Simulation summary

Compound & Space group & Method & Result \\
\hline
C$_{6}$H$_{6}$O$_{5}$S & P2$_{1}$/c & HSE & calculated direct band gap 3.95 eV; calculated band gap with SOC 3.88 eV \\
Al$_{4}$Sc$_{3}$Y & Pmma & r²SCAN & Drude plasma energy ħΩ_p 2.83 eV; Fermi velocity v$_{F}$ (rms) 3.35 ×10⁵ m/s; bulk resistivity × electron mean free path 22.4 ×10⁻¹⁶ Ω m²; minimum unscreened plasma frequency 2.69 eV; largest intraband plasma frequency 3.06 eV; resistivity × MFP along the best axis 20.7 ×10⁻¹⁶ Ω m² \\